First-principles data

diffusion of the pair of substitutional S and a vacancy on Cu sites along the coincidence interface of Al-terminated θ-CuAl2(001) with TiN(001) (1:4 supercell match, relative rotation 0°, with the strain (0.3% and 0.3%) applied to TiN) was studied in RPBE (remark: the same calculation in r2SCAN missed its lab check; an idealized interface; the defect's lowest form includes an antisite, and might come apart), where its defect formation energy at the boundary minus that of the same defect in bulk CuAl2 equals -0.20 eV. Within PBEsol, diffusion of the pair of substitutional Cl and a vacancy on Al sites along the (211) twin boundary in θ-CuAl2 (remark: not checked against measurements) is found to have a defect formation energy at the boundary minus that of the same defect in bulk CuAl2 of -0.55 eV.